First-principles data

InGa3PSb3 in P3m1, no. 156 ([0001] axis strained by +2%, remaining dimensions unchanged) was studied in r2SCAN, where its lowest Γ-point phonon frequency excluding acoustic modes (imaginary reported as negative) equals 33.83 1/cm.
cubic perovskite BaMoO3 ((001) in-plane biaxial strain of +2.4%) was studied in PBEsol+U, where its lowest Γ-point phonon frequency excluding acoustic modes (imaginary reported as negative) equals 123.9 1/cm.